| Crystal | Space group | Method | V/N [Å³ per atom] |
|---|---|---|---|
| CaI2 | P-3m1 | HSE06+D3 | 38 |
| TaHf4C4 | #87 | DFT (r2SCAN) | 13 |
| Pb6S5 | #12 | r²SCAN+rVV10 | 27 |
| BiZr2Y | #63 | DFT (r2SCAN) | 26 |